Calculated properties

Within r2SCAN meta-GGA, V2O(PO4) (I41/amd) is found to have a bulk elastic modulus of 178 GPa.

inverse Heusler Mn2RuGa was studied in r2SCAN meta-GGA, where its G equals 69 GPa and its Young's modulus E equals 178 GPa.

Within AFQMC on cohesion (against r²SCAN), α-Li3N is found to have a ΔE_coh (AFQMC − DFT) of 0.05 eV atom⁻¹.

O'3-NaNiO2 (gap: own, wavelength: 589, thickness: 500) was studied in r²SCAN+U with independent particles and r²SCAN+U's gap, where absorption reaches 1 per μm (remark: by direct transitions alone, 0.33 eV above the indirect gap), where its E(α = 1 μm⁻¹) equals 1.06 eV.

Within r2SCAN meta-GGA, Hf3PbC2 (P6_3/mmc, no. 194) is found to have a density ρ of 13.20 g/cm³, a decomposition energy (negative if stable) of -17 meV/atom, a crystal binding energy relative to isolated atoms of 7.06 eV atom⁻¹ and a total DOS at the Fermi energy of 0.25 per eV per atom.

The (110) facet of zinc-blende MgSe (F-43m, no. 216) was studied in r²SCAN+rVV10, where its E_surf equals 0.6 J/m^2.

Li2MgGeTe4 (I-4, no. 82) was studied in r2SCAN meta-GGA, where its G equals 11 GPa and its Young's modulus E equals 29 GPa.

Within r2SCAN meta-GGA, shandite-type Pd3Pb2S2 is found to have a net magnetic moment μ of 0.0 Bohr magnetons per atom.

Within the RPA on the volume (on r²SCAN's orbitals), K2BaSb2O7 (I4/mmm, no. 139) is found to have a RPA equilibrium volume of 14.54 Å3/atom.

Within r²SCAN+rVV10, AgIn3Sb2Te2 (P-4m2, no. 115) is found to have a V/N of 34 Å3/atom.

Tm3Zr (P6_3/mmc, no. 194) was studied in r2SCAN meta-GGA (remark: 4f moments left out), where its net magnetic moment μ equals 0.4 Bohr magnetons per atom.

LiLa2RuO6 (P21/c) (element: Ru) was studied in r²SCAN+rVV10, calibrated, where its ⁹⁹Ru isomer shift equals 0.10 mm/s.

MgIn2GeN4 (I-4) was studied in r2SCAN meta-GGA, where its density ρ equals 5.87 g/cm³, its decomposition energy (negative if stable) equals 37 meV/atom and its crystal binding energy relative to isolated atoms equals 4.07 eV atom⁻¹.

Within r²SCAN+U+rVV10, inverse trirutile Cr2WO6 (P42/mnm) is found to have a bulk elastic modulus of 239 GPa.

KUO3 (Pm-3m, no. 221) was studied in r2SCAN meta-GGA, where its V/N equals 16 Å3/atom.

Within r2SCAN meta-GGA, Ti3Tl (I4/mmm, no. 139) is found to have a G of 60 GPa and a Young's modulus E of 151 GPa.